Simulation summary

When tetragonal ordered Si0.125Ge0.875 (space group I-42m, No. 121) is calculated with DFT (r2SCAN), the formation energy per atom is 0.00 eV per atom.

When Zn2Pt5Cu (space group I4/mmm) (on the lattice of Mg2Pt5Cu) is calculated with DFT (r2SCAN), the mean nearest-neighbour distance is 2.743 Å and the ⟨d⟩ from the Zn site to its 12 NNs is 2.758 Å.

When tetragonal In2LiAsTe2 (space group I-4m2, No. 119) is calculated with r2SCAN+D4, the mean atomic volume is 31.0 Å^3/atom.

When orthorhombic RhTa (space group Pmma, No. 51) (keeping the MoRh lattice) is calculated with DFT (r2SCAN) (remark: without LO-TO splitting), the highest phonon wavenumber at q = 0 (without LO–TO splitting) is 250 1/cm.

When cubic Co4MnGd (space group F-43m, No. 216) is calculated with DFT (r2SCAN) (remark: not the ground state), the formation energy per atom is -0.07 eV per atom.

We ran DFT (r2SCAN) on tetragonal NiPd2Ta (space group P4/mmm, No. 123) ((001) biaxial strain, ε = -1.2%) and found that its a is 3.784 Å, its lattice constant c is 3.950 Å, its calculated density is 13.28 g/cc, its mean nearest-neighbour distance is 2.676 Å, its smallest first-neighbour distance of tantalum is 2.676 Å and its maximum first-shell bond length around tantalum is 2.735 Å.

When HgHf2Ti (space group P4/mmm) is calculated with DFT (LDA), the average Fermi velocity is 2.960 10⁵ m/s.

We ran vdW-DF3-opt1 on tetragonal In5AgLa (space group P4/mmm, No. 123) and found that its mean atomic volume is 25.2 Å^3/atom.